## InGa2AlAs4 (space group P-4m2, No. 115)
r2SCAN results
volume: 24.2 Å³ per atom

## In3NAs2 (space group P3m1), -1.5% uniaxial strain along [0001]
PBEsol results
lattice constant a: 4.045 Å
lattice constant c: 9.928 Å
density: 5.999 g/cm³
mean distance to the nearest neighbour: 2.392 Å
shortest distance from As to its first shell of neighbours: 2.553 Å
longest distance from As to its first shell of neighbours: 2.620 Å